First-principles data

- carbon dangling bond (three silicon neighbors) with added hydrogen near the interface between SiO2 and the polar faces of 4H-SiC (model 4), 0.9 Å into the 4H-SiC from interface 2, the C face, (000-1), of 4H-SiC against SiO2: DFT-HSE06 (remark: one site in one model) integrated spin density in charge state 0 0.00 μ_B